First-principles data

r²SCAN on HSE06 geometries predicts that the Sb_Sn–N_O center in rutile tin dioxide in P4₂/mnm, tetragonal (charge +1, spin 1/2, about Cs symmetry, nucleus: Sn with 5 O at 2.04 to 2.13 Å and 1 N at 2.14 Å, 2.14 Å from the atom with the most spin) (remark: the isotropic part lacks core polarization) has a ¹¹⁹Sn isotropic hyperfine parameter of 320 MHz and an anisotropic ¹¹⁹Sn hyperfine coupling constant b (A∥ = a + 2b) of 10.3 MHz.